DFT-r2SCAN run on Y2CuAu (space group Fm-3m) finished: elastic constant (C11) = 132 GPa, elastic constant (C12) = 62.8 GPa, elastic constant (C44) = 35.9 GPa
r²SCAN+rVV10 run on C16H15NO2 (space group P-1) finished: elastic constant (C11) = 17.7 GPa, elastic constant (C12) = 5.6 GPa, elastic constant (C13) = 6.5 GPa, elastic constant (C22) = 22.2 GPa, elastic constant (C23) = 5.5 GPa, elastic constant (C33) = 19.5 GPa
r²SCAN+rVV10 run on C8H8AgF3N4O3S (space group P-1) finished: elastic constant (C45) = -0.8 GPa, elastic constant (C46) = -1.4 GPa, elastic constant (C56) = -0.7 GPa
DFT-r2SCAN run on SrCaLa2Ir (space group P4/mmm) finished: elastic constant (C11) = 85.6 GPa, elastic constant (C12) = 29.2 GPa, elastic constant (C13) = 18.4 GPa, elastic constant (C33) = 58.0 GPa, elastic constant (C44) = 15.6 GPa, elastic constant (C66) = 19.2 GPa
DFT-r2SCAN run on Y2Pt3ZnSi4 (space group P-4m2) finished: elastic constant (C11) = 223 GPa, elastic constant (C12) = 87.3 GPa, elastic constant (C13) = 133 GPa, elastic constant (C33) = 218 GPa, elastic constant (C44) = 66.8 GPa, elastic constant (C66) = 47.2 GPa
DFT-r2SCAN run on CuAu4Al2 (space group R-3m) finished: elastic constant (C11) = 193 GPa, elastic constant (C12) = 125 GPa, elastic constant (C13) = 95.8 GPa, elastic constant (C33) = 177 GPa, elastic constant (C44) = 27.2 GPa, elastic constant (C14) = -13.1 GPa
DFT-r2SCAN run on MgFeIn4 (space group Pmma) finished: elastic constant (C11) = 79.0 GPa, elastic constant (C12) = 42.5 GPa, elastic constant (C13) = 42.6 GPa, elastic constant (C22) = 52.9 GPa, elastic constant (C23) = 53.2 GPa, elastic constant (C33) = 84.5 GPa
DFT-r2SCAN run on TaPt4Zn3 (space group P4/mmm) finished: elastic constant (C11) = 360 GPa, elastic constant (C12) = 113 GPa, elastic constant (C13) = 167 GPa, elastic constant (C33) = 263 GPa, elastic constant (C44) = 97.0 GPa, elastic constant (C66) = 61.7 GPa